Computed values

formula & symmetry & functional & remark & maximum zone-center phonon frequency (no LO-TO splitting) [cm-1] \\
\hline
Hg₅S₃Se₂ & R3m & DFT-LDA & without LO-TO splitting & 281 \\